Computed values

WZr3O8 [P1, no. 1] by DFT (PBE) (remark: doubtful: the cell and its end members may not have kept one structure) -> mixing energy relative to ZrO2 and WO2 in the P21/c structure 63.42 meV per atom
W3ZrO8 [P1, no. 1] by vdW-DF-cx (remark: doubtful: it includes the strain energy of another functional's geometry) -> mixing energy relative to ZrO2 and WO2 in the P21/c structure 68.69 meV per atom